Computed values

We ran r2SCAN on Sc6S5 (C2/m, no. 12) and found that its avg. distance from S to its 6 NNs is 2.569 Å. When Y8C2SeS3 (C2/m, no. 12) is calculated with r2SCAN, the avg. distance from S to its 6 NNs is 2.725 Å and the avg. distance from Se to its 6 NNs is 2.790 Å.